Simulation summary

| crystal | symmetry | system | functional | remark | result |
|---|---|---|---|---|---|
| Co2AgPd | P-6m2 | +1.6% uniaxial strain along [1-100], other dimensions held | MACE-MPA-0 (machine-learned potential) | - | E(ε) − E(0) 2.735 meV per atom; uniaxial stress (tension positive) 3.800 GPa |
| BaSr2Sn3O6 | C2, No. 5 | -1.2% (001) biaxial strain | r2SCAN | - | E(ε) − E(0) 1.949 meV per atom; mean in-plane stress (negative in compression) -1.535 GPa |
| Co3Mn | Pm-3m, No. 221 | +1% (001) biaxial strain | MEAM (force field) | - | E(ε) − E(0) 1.558 meV per atom; mean in-plane stress (negative in compression) 2.198 GPa |
| Al4SbAs3 | P-43m | +1.5% biaxial strain in the (001) plane | PET-OMAD-S+D3(BJ) (machine-learned potential) | - | E(ε) − E(0) 3.076 meV per atom; mean in-plane stress (negative in compression) 1.357 GPa |
| GeBiSbTe4 | P2, No. 3 | -2.4% (001) biaxial strain | SevenNet-l3i5 (machine-learned potential) | - | E(ε) − E(0) 4.166 meV per atom; mean in-plane stress (negative in compression) -0.846 GPa |
| AlB3N3P | Cm | -1.5% uniaxial strain along [001] | PET-OMat-S (machine-learned potential) | - | E(ε) − E(0) 1.982 meV per atom; uniaxial stress (tension positive) -4.993 GPa |
| Cu3Al5 | Pm, No. 6 | +1% [100] uniaxial strain | PBE | doubtful | E(ε) − E(0) 0.611 meV per atom |
| Ga6AlAs6Sb | Cm | +0.8% biaxial strain in the (001) plane | GFN1-xTB (tight binding) | - | E(ε) − E(0) 0.900 meV per atom; mean in-plane stress (negative in compression) 0.733 GPa |